DFT (r2SCAN) predicts that ReFe3O8 [C2, no. 5] has an E_f of -1.6 eV/atom.